Formula  Space group  Method  Remark  Energy relative to the composition-weighted average of CdZnP2S6 and CdZnAs2S6 in their C2 forms [meV per atom]
ZnCdAsPS6  P1  hybrid DFT (HSE06)  doubtful: it includes the strain energy of another functional's geometry  2.603